When a Cl atom (bonded to Ta; Cl-Ta 2.29 Å; one of 2 alike) of intact adsorbed TaCl5 on fluorinated (1̄11) facet of m-HfO₂ (θ_F = 18.3 nm⁻²) (0.76 nm⁻² coverage) is calculated with r²SCAN ΔSCF on r²SCAN+rVV10 geometries (remark: not checked against measurements; the surface is metastable, as it has a lower form; partly dissociated, with a bond stretched by over 18%; a bond of the surface opens), the Cl 2p3/2 chemical shift referenced to gas-phase TaCl₅, mean of 5 Cl bonded to Ta is -0.11 eV, the ΔEIS(Cl 2p3/2) relative to Cl bonded to Ta in gaseous TaCl₅, averaged over 5 such Cl atoms is 0.81 eV and the screening-induced part of the Cl 2p3/2 core-level shift relative to the average of 5 Cl atoms bonded to Ta in free TaCl₅ molecules is -0.92 eV. We ran transition-state theory on r²SCAN+rVV10 on the etch step (*O)SiCl3 + HCl(g) → *OH + SiCl4(g) (HCl breaking the last Si-O back bond; once the site has reacted with 1 HCl) on low-quartz SiO₂ (0001) surface covered with geminal silanols at 9.7 OH groups per nm² (periodic slab with a lateral area of 1.44 nm²) (remark: this method missed its lab check on barriers; a higher saddle may lie on the way) and found that its log10 reaction rate (s⁻¹ per free site, from gas, 1 Torr, 25 °C) is -29.0, its log10 reaction rate (s⁻¹ per free site, from gas, 1 Torr, 250 °C) is -15.7, its log10 reaction rate (s⁻¹ per free site, from gas, 1 Torr, 600 °C) is -8.5, its log10 of the rate constant in s⁻¹ for passage from the adsorbed state through the TS at 25 °C is -25.2, its log10 of the rate constant in s⁻¹ for passage from the adsorbed state through the TS at 250 °C is -9.5 and its log10 of the rate constant in s⁻¹ for passage from the adsorbed state through the TS at 600 °C is -1.1.